Within DFT-r2SCAN, Ge2NiRuSr in I-4m2, #119 (+1.5% isotropic strain within the (001) plane) is found to have a density of states within about 0.2 eV of the Fermi level of 0.394 states/eV per atom, an energy relative to the unstrained cell of 4.521 meV/atom and a mean in-plane stress, positive in tension of 2.538 GPa.

CGeTaZr in P-6m2, #187 was studied in HSE12s, where its density of states within about 0.2 eV of the Fermi level equals 0.458 states/eV per atom.